DFT results

With r2SCAN+rVV10, we obtain for a C atom (bonded to 2 O and C, and to O of the surface) of intact adsorbed acetic acid on hexagonal La$_2$O$_3$(0001) hydroxylated to 10.0 OH groups/nm² (coverage 0.83 per nm²) (remark: one of several forms of this termination; the surface is metastable, as it has a lower form; at best metastable, as a reacted form is lower; a bond of the surface opens) a shortest bond length C-O of 1.33 Å, a longest bond length C-O of 1.37 Å, a bond length C-C of 1.53 Å, a bond length C-O (to the surface) of 1.54 Å and a height above the adsorbate-free surface's top heavy atom of 1.1 Å.